DFT results

| Compound | Case | Theory | Remark | Result |
|---|---|---|---|---|
| amorphous In-Ga-Zn-O (In:Ga:Zn = 10:1:1) | O atom (neighbours Zn at 1.90 Å (which has 5 O), In at 2.13 Å (5 O), In at 2.14 Å (6 O)), non-defective cell, melt-quench realization 5, spectrum broadened by 1 eV, photon energies calibrated using the experimental ZnO peak | LAK with a full core hole on r2SCAN geometries | not checked against measurements; a learned potential made the glass | O K-edge XANES peak height (absolute cross section, peak 1 of 5) 0.71 Mb; σ_abs at O K-edge peak 2 of 5 0.76 Mb; σ_peak (O K-edge XAS, peak 3 of 5) 0.66 Mb; peak absorption cross section σ_peak at the oxygen K edge (4th peak out of 5) 0.42 Mb; peak absorption cross section σ_peak at the oxygen K edge (5th peak out of 5) 0.42 Mb |
| low-density a-InGaZnO4 model with ρ = 5.24 g·cm⁻³ | O atom (neighbours Zn at 1.84 Å (which has 3 O), Ga at 1.85 Å (4 O), Zn at 1.89 Å (3 O); 2.8 Å from the defect) at an O vacancy (charge +2; the missing O was bonded to 1 In and 3 Zn; nearest metals In at 2.2 Å, Zn at 2.3 Å, Zn at 2.4 Å, Zn at 2.5 Å and Ga at 3.6 Å), 1 eV broadening applied, energy calibrant: measured ZnO peak | r2SCAN with a full core hole | not checked against measurements; a learned potential made the glass; includes a lasting rearrangement of the glass | O K-edge XANES peak height (absolute cross section, peak 1 of 3) 1.09 Mb; σ_abs at O K-edge peak 2 of 3 0.62 Mb; σ_peak (O K-edge XAS, peak 3 of 3) 0.53 Mb |
| non-crystalline In-Zn oxide of metal composition In:Zn = 2:1 | O atom (neighbours Zn at 2.17 Å (which has 5 O), In at 2.27 Å (5 O), In at 2.28 Å (5 O), In at 2.30 Å (5 O), In at 2.31 Å (6 O); 2.33 Å from the defect) at an O vacancy (charge 0; the missing O was bonded to 3 In; nearest metals In at 1.7 Å, In at 2.3 Å, In at 2.5 Å, In at 3.0 Å and In at 3.2 Å), 1 eV broadening applied, energy calibrant: measured ZnO peak | LAK with a full core hole on r2SCAN geometries | not checked against measurements; a learned potential made the glass; the structure isn't a minimum in HSE06 | O K-edge XANES peak height (absolute cross section, peak 1 of 3) 0.89 Mb; σ_abs at O K-edge peak 2 of 3 0.65 Mb; σ_peak (O K-edge XAS, peak 3 of 3) 0.45 Mb |
| non-crystalline In-Ga oxide of metal composition In:Ga = 2:1 | O atom (neighbours In at 2.04 Å (which has 5 O), In at 2.15 Å (6 O), In at 2.31 Å (6 O)), non-defective cell, melt-quench realization 3, spectrum broadened by 1 eV, photon energies calibrated using the experimental ZnO peak | LAK with a full core hole on r2SCAN geometries | not checked against measurements; a learned potential made the glass | O K-edge XANES peak height (absolute cross section, peak 1 of 3) 1.06 Mb; σ_abs at O K-edge peak 2 of 3 0.67 Mb; σ_peak (O K-edge XAS, peak 3 of 3) 0.60 Mb |
| amorphous In-Ga-Zn-O (In:Ga:Zn = 3:2:1) | O atom (neighbours Ga at 1.90 Å (which has 4 O), In at 2.28 Å (5 O), In at 2.34 Å (6 O), In at 2.35 Å (5 O); 2.48 Å from the defect) at an O vacancy (charge 0; the missing O was bonded to 4 In; nearest metals In at 1.7 Å, In at 2.1 Å, In at 2.1 Å, In at 2.3 Å and Ga at 3.3 Å), 1 eV broadening applied, energy calibrant: measured ZnO peak | r2SCAN with a full core hole | not checked against measurements; a learned potential made the glass | O K-edge XANES peak height (absolute cross section, peak 1 of 3) 0.87 Mb; σ_abs at O K-edge peak 2 of 3 1.14 Mb; σ_peak (O K-edge XAS, peak 3 of 3) 0.34 Mb |
| amorphous In-Ga-Zn-O (In:Ga:Zn = 2:3:1) | O atom (neighbours Ga at 1.80 Å (which has 4 O), Ga at 1.86 Å (5 O)), non-defective cell, melt-quench realization 4, spectrum broadened by 1 eV, photon energies calibrated using the experimental ZnO peak | r2SCAN with half a core hole | not checked against measurements; a learned potential made the glass | O K-edge XANES peak height (absolute cross section, peak 1 of 3) 0.91 Mb; σ_abs at O K-edge peak 2 of 3 0.97 Mb; σ_peak (O K-edge XAS, peak 3 of 3) 0.90 Mb |
| non-crystalline Ga-Zn oxide of metal composition Ga:Zn = 5:1 | O atom (neighbours Ga at 1.89 Å (which has 4 O), Ga at 1.93 Å (4 O), Ga at 1.94 Å (4 O); 2.22 Å from the defect) at an O vacancy (charge +2; the missing O was bonded to 3 Ga; nearest metals Ga at 2.2 Å, Ga at 2.3 Å, Ga at 2.4 Å, Ga at 2.9 Å and Ga at 3.3 Å), 1 eV broadening applied, energy calibrant: measured ZnO peak | r2SCAN with a full core hole | not checked against measurements; a learned potential made the glass | O K-edge XANES peak height (absolute cross section, peak 1 of 3) 1.58 Mb; σ_abs at O K-edge peak 2 of 3 0.84 Mb; σ_peak (O K-edge XAS, peak 3 of 3) 0.40 Mb |
| non-crystalline Ga-Zn oxide of metal composition Ga:Zn = 1:1 | O atom (neighbours Ga at 1.80 Å (which has 4 O), Zn at 1.88 Å (4 O), Zn at 2.03 Å (4 O)), non-defective cell, melt-quench realization 2, spectrum broadened by 1 eV, photon energies calibrated using the experimental ZnO peak | LAK with a full core hole on r2SCAN geometries | not checked against measurements; a learned potential made the glass | O K-edge XANES peak height (absolute cross section, peak 1 of 3) 0.81 Mb; σ_abs at O K-edge peak 2 of 3 1.13 Mb; σ_peak (O K-edge XAS, peak 3 of 3) 0.41 Mb |
| amorphous In-Ga-Zn-O (In:Ga:Zn = 1:4:1) | O atom (neighbours Ga at 1.84 Å (which has 4 O), Ga at 1.95 Å (5 O), Ga at 2.06 Å (5 O); 3.13 Å from the defect) at an O vacancy (charge 0; the missing O was bonded to 1 In, 1 Ga and 1 Zn; nearest metals Ga at 1.5 Å, In at 1.6 Å, Zn at 2.2 Å, Ga at 3.3 Å and Ga at 3.6 Å), 1 eV broadening applied, energy calibrant: measured ZnO peak | LAK with a full core hole on r2SCAN geometries | not checked against measurements; a learned potential made the glass | O K-edge XANES peak height (absolute cross section, peak 1 of 4) 1.41 Mb; σ_abs at O K-edge peak 2 of 4 0.62 Mb; σ_peak (O K-edge XAS, peak 3 of 4) 0.68 Mb; peak absorption cross section σ_peak at the oxygen K edge (4th peak out of 4) 0.45 Mb |
| amorphous In-Ga-Zn-O (In:Ga:Zn = 1:3:2) | O atom (neighbours Ga at 1.91 Å (which has 4 O), Zn at 1.96 Å (4 O), Zn at 2.11 Å (4 O), In at 2.20 Å (5 O); 2.18 Å from the defect) at an O vacancy (charge +2; the missing O was bonded to 3 Ga and 1 Zn; nearest metals Ga at 2.1 Å, Ga at 2.3 Å, Ga at 2.3 Å, Zn at 2.4 Å and Ga at 3.0 Å), 1 eV broadening applied, energy calibrant: measured ZnO peak | LAK with a full core hole on r2SCAN geometries | not checked against measurements; a learned potential made the glass | O K-edge XANES peak height (absolute cross section, peak 1 of 3) 1.03 Mb; σ_abs at O K-edge peak 2 of 3 0.72 Mb; σ_peak (O K-edge XAS, peak 3 of 3) 0.55 Mb |
| non-crystalline In-Ga oxide of metal composition In:Ga = 1:1 | O atom (neighbours Ga at 1.88 Å (which has 4 O), Ga at 1.91 Å (5 O), In at 2.16 Å (5 O)), non-defective cell, melt-quench realization 5, spectrum broadened by 1 eV, photon energies calibrated using the experimental ZnO peak | r2SCAN with a full core hole | not checked against measurements; a learned potential made the glass | O K-edge XANES peak height (absolute cross section, peak 1 of 3) 1.15 Mb; σ_abs at O K-edge peak 2 of 3 0.63 Mb; σ_peak (O K-edge XAS, peak 3 of 3) 0.57 Mb |